Formula, Case, Functional, Remark, Result
reaction Ti(CH3CH(CH3)O)* → TiO* + CH3CHCH3* on N/Ti-terminated TiN(100), -, harmonic transition-state theory on optB88-vdW//rev-vdW-DF2, the same calculation in rev-vdW-DF2 missed its lab check on barriers, "log10 of the forward rate constant in s⁻¹ (200 °C) 5.8; log10 of the forward rate constant in s⁻¹ (300 °C) 7.2; log10 of the forward rate constant in s⁻¹ (400 °C) 8.2; log10 of the backward rate constant in s⁻¹ (300 °C, per site at unit coverages) 0.4"
rocksalt magnesium oxide, "(Li_{Mg} + Na_{Mg}) complex, minimum-energy configuration at every charge state", DD-r2SCAN, the supercell may bias an open shell's anisotropy; not checked against measurements, "lowest principal value of the elastic dipole (positive if it expands the crystal) (charge -1, Fermi level at the valence band top) 4.6 eV; middle principal value of the elastic dipole (positive if it expands the crystal) (charge -1, Fermi level at the valence band top) 7.1 eV; highest principal value of the elastic dipole (positive if it expands the crystal) (charge -1, Fermi level at the valence band top) 9.1 eV"
SiH₃SiH₂SiH₂ adsorbed on Si-terminated CoSi₂(111) precovered with 0.7 iPr-dad per nm², "1.49 nm² cell, iPr-dad: 1,4-diisopropyl-1,4-diazabutadiene", rev-vdW-DF2, this method missed its lab check on clean surfaces; an adsorbed state may be short-lived, formation energy (against SiH4(g) and H2(g)) -1.18 eV
O vacancy with added S near the amorphous HfO₂/amorphous InGaZn₄O₇ interface, "depth in a-HfO₂ = 0.2 Å, relative to interface 1", HISS, one site in one model; shallow levels aren't counted; the passivant doesn't stay bonded at the defect; the defect moves or rebonds away from this site; includes a wider rearrangement of the stack; a more oxidized form may be more stable; its depth differs with its charge, stable charge with the Fermi level at the VBM of amorphous InGaZn4O7 6 e
trigonal lithium niobate, Bi_{Nb} center, r²SCAN, this charge state isn't settled, "distance from the Bi atom to its nearest neighbour, O (charge +4) 2.01 Å; displacement of the Bi atom from the lattice site (charge +4) 0.16 Å"
polar orthorhombic (Pca21) Hf0.5Zr0.5O2 with Ca on 6.25% of the cation sites and Ta on 12.5% of the cation sites, "stress-free, one quasi-random Hf13Zr13Ta4Ca2O64 cell", r2SCAN+rVV10, -, effective coordination number of Ca 6.7; mean bond length of Ca 2.290 Å; effective coordination number of O 3.3; mean bond length of O 2.123 Å
Br-Ge(111) surface with each top Ge atom singly terminated, "etch step (*Ge)2GeBr2 → the surface without it + GeBr2(g) (GeBr2 leaving; once the site has reacted with 1 HBr), 1.25 nm² supercell", r2SCAN+rVV10, "includes the relief of any strain from the step before; includes the strain of a crowded layer; its k-points omit Γ, so the gap may be too wide", "theoretical gap of the thin slab with its surface states (after the step, with any gaseous product gone) 0.35 eV"
amorphous SiO₂ with an amorphous HfO₂ overlayer, added F atom (bonded to 2 Hf at 2.12 to 2.18 Å with an angle of 109°; 1.0 Å into the amorphous HfO2 from the interface) at an O vacancy with added 2 F (charge 0; 0.5 Å into the amorphous HfO2 from the interface) in a stack, r2SCAN ΔSCF on HSE06 geometries, atoms' shifts narrowly missed their lab check; one small model of the interface; includes a wider rearrangement of the stack, "core-level F 1s binding energy (from the valence band maximum of amorphous HfO2, calibrated to one measured line) 682.62 eV"
reaction Ru(C6H6)(chd)* → Ru(cyclo[CCHCHCHCHCH])(chd)* + H* on Al-terminated RuAl(100) precovered with 1.9 CH3CH(CH2)CH3 per nm², "1.61 nm² cell, chd: 1,3-cyclohexadiene", harmonic transition-state theory on RPBE//rev-vdW-DF2, "the barrier may be too low, as DFT didn't follow the whole path; may be too fast, as any rise to the separated fragments isn't counted; the reactant is unbound in this method, so this means little", log10 of the forward rate constant in s⁻¹ (200 °C) 4.8; log10 of the forward rate constant in s⁻¹ (300 °C) 6.2; log10 of the forward rate constant in s⁻¹ (400 °C) 7.2
baddeleyite-type hafnia, "(Si_{Hf} + Si_{Hf}) complex, spin-polarized, total moment 0 μB at charge state -2 and 1 μB at charge state -3, not the lowest-energy structure but a metastable one at charge state -2", HISS, "a lower electronic state was found; one charge is never the lowest (negative U); the pair isn't bound at some charges; other motions may carry the capture; one vibration describes it poorly; the host also self-traps holes; from an extrapolated curve; such barriers missed their lab check, and real ones can be far lower", Marcus capture barrier (hole capture at charge -3) 0.90 eV
Zn-doped BaTiO₃ perovskite (1 Zn replacing Ba per 8 f.u.), "P4mm, stress-free", r2SCAN+rVV10, not checked against measurements, effective coordination number of Zn 4; largest displacement of Zn from its ideal site 1.25 Å; mean bond length of Ti 1.937 Å; shortest bond of Ti 1.789 Å; effective coordination number of Ti 5; largest displacement of Ti from its ideal site 0.29 Å
gaseous CH3CH2N(CH3)CH3, partial pressure 10 Pa in 100 Pa of N₂, unimolecular rate theory on ωB97M(2)//PBE0-D3(BJ), the same calculation in ωB97M-V missed its lab check on main-group rates, log10 of an upper bound on the total one-step unimolecular decomposition rate in s⁻¹ (100 °C) -24.9; log10 of an upper bound on the total one-step unimolecular decomposition rate in s⁻¹ (200 °C) -16.1; log10 of an upper bound on the total one-step unimolecular decomposition rate in s⁻¹ (300 °C) -9.8; log10 of an upper bound on the total one-step unimolecular decomposition rate in s⁻¹ (400 °C) -5.4; temperature at which an upper bound on the total one-step unimolecular decomposition rate reaches 0.01 s⁻¹ 505 °C